Simulation summary

Task: estimate the r2SCAN+rVV10 result for one CO molecule in Si4O5N2 in the amorphous state (at one cell's bottleneck, in a ring of 6 Si, 1 N and 5 O atoms, centred 1.98 Å from the nearest atom of the undisturbed glass, closest contact C to O 2.39 Å) (remark: a learned potential made the glass; for the intact gas, which may also react with the glass).
Answer: diffusion jump length λ 7.4 angstrom, greatest start-to-end displacement of an atom of the glass matrix in the activated hop 0.2 angstrom, Em of that single hop from its higher-energy site (coarser settings) 1.60 eV and single-hop migration barrier from the deeper site (coarser settings) 1.82 eV

Task: estimate the r2SCAN+rVV10 result for the reaction RuCpEt(CO)2 → RuC9H10O2* (in which the surface's Si-N bond parts; RuCpEt(CO)2 = dicarbonyl(cyclopentadienyl)(ethyl)ruthenium) at a full inhibitor layer of acetylacetone (enol) (bound by Hacac + NH2* → C5H7O2* + NH3; 3.4 per nm²) on amorphous Si3N4 with 4.3 NH2 and 4.3 NH per nm² (1.16 nm² cell) (remark: not checked against measurements; from a constrained structure, not a true saddle; its edge-sharing tetrahedra may be unusually reactive; one patch of a glass that a learned potential made; the slab has a lower form).
Answer: transition-state level, with the zero of energy at the separated reactants 4.71 eV, ΔE‡ (from the adsorbed state) 5.38 eV and change in transition-state energy due to the inhibitor (inhibited − uninhibited, most favorable site on each) 4.35 eV